An O atom (bonded to 1 In and 2 Ga; 3.95 Å from the defect) at an O vacancy holding two H (charge 0; as two H on metals; the missing O was bonded to 1 In, 1 Ga and 1 Zn; nearest metals Ga at 1.9 Å, Zn at 2.3 Å, In at 2.5 Å, Ga at 2.8 Å and Ga at 3.1 Å) in glassy InGaZnO4 was studied in HSE06 on r²SCAN geometries (remark: such values missed their lab check; a learned potential made the glass; includes a lasting rearrangement of the glass), where its ¹⁷O quadrupole coupling constant (C_Q) equals 4.40 MHz. Within HISS, a-Ga2O3 containing one V_O (EF = EC, 32 sampled sites capable of trapping electrons) (remark: a learned potential made the glass; not checked against measurements) is found to have a percentage of sites favoring the 0 charge state energetically of 100 %. An Al atom (bonded to 4 Cl) of intact adsorbed Al2Cl6 on (101) surface of α-cristobalite SiO2 with a single-silanol density of 4.9 nm⁻² (θ = 0.61 nm⁻²) was studied in HSE06 ΔSCF on r²SCAN+rVV10 geometries (remark: its lab check passed, but had no case like this; partly dissociated, with a bond stretched by over 18%; its calibration, in a metal, may not carry over; at best metastable, as a reacted form is lower), where its Al 2p3/2 core-electron binding energy (CEBE) from the adsorbate-free substrate's vacuum level on a scale anchored to one measured line equals 81.18 eV. Within DFT (r2SCAN), N solutes at the symmetric Σ3 (111)[1-10] tilt boundary in bcc Mo (interstitial segregant, 1.45 atoms/nm² of boundary) is found to have a minimum N–Mo separation of 2.11 Å, a net atomic charge of the N solute from Bader analysis of -1.50 e and a GB expansion along the plane normal, referenced to the clean GB of 0.07 Å. The reaction P (second layer) + Si (top layer) → P (top layer) + Si (second layer) (direct exchange between the top two layers; the two bonded atoms swap places directly, with no adatom or vacancy to help) on bare silicon (001) wafer surface, 2×1 reconstructed (2.36 nm² supercell) was studied in rev-vdW-DF2//r²SCAN+rVV10 (remark: not checked against measurements; a bare dimer is flat rather than buckled in some state; a structure isn't fully relaxed; its electronic state is in doubt), where its reverse barrier equals 1.69 eV. Ta on Hf's site next to interstitial O in HfZrO4 (Pc) (polar orthorhombic phase, Hf and Zr in alternate (001) planes, charge +1, at a 3-fold site of O, C1 symmetry, local vibrational mode: the only one, mainly a stretch of O-O) was studied in DFT (r2SCAN) (remark: its lab check passed, but had no case like this), where its harmonic wavenumber ν̃ equals 952 cm^-1, its harmonic vibrational frequency with ¹⁸O substituted for ¹⁶O at the defect O atom equals 930 cm^-1 and its harmonic LVM frequency (¹⁸O instead of ¹⁶O on one atom 1.44 Å away from the defect oxygen) equals 922 cm^-1. SiF_ads + H_ads -> HF_ads + Si_ads on NiSi(111) (mixed Ni/Si-terminated) was studied in harmonic transition-state theory on rev-vdW-DF2 (remark: this method missed its lab check on barriers), where its log10 k_fwd (s⁻¹ per site, unit coverages) at 200 °C equals -9.3, its log10 k_fwd (s⁻¹ per site, unit coverages) at 300 °C equals -5.4, its log10 k_fwd (s⁻¹ per site, unit coverages) at 400 °C equals -2.7 and its log10 of the reverse rate constant in s⁻¹ at 300 °C, per site at unit coverages equals 8.5. RuO4 adsorbed on Cu2O(100) with 5.6 bridging OH/nm² (model of native copper oxide) (surface cell area 1.43 nm²) was studied in transition-state theory on HSE06-D3(BJ)//r²SCAN+rVV10 (remark: not checked against measurements; an electron probably moves on adsorption; its electronic state is in doubt), where its Arrhenius Ea for molecular desorption at 250 °C equals 1.38 eV, its log10 k_des (k_des in s⁻¹) for desorption of the intact molecule at 150 °C equals -0.5, its log10 k_des (k_des in s⁻¹) for desorption of the intact molecule at 250 °C equals 2.7, its log10 k_des (k_des in s⁻¹) for desorption of the intact molecule at 350 °C equals 4.8 and its log10 k_des (k_des in s⁻¹) for desorption of the intact molecule at 450 °C equals 6.3.